orthorhombic ZrCrSb [#62] (+0.8% uniaxial deformation along [010]) was studied in r²SCAN+rVV10, where its highest spin moment of any atom equals 3.406 μB, its strain-induced change in total energy equals 0.452 meV atom⁻¹ and its uniaxial tensile stress (negative in compression) equals 0.940 GPa.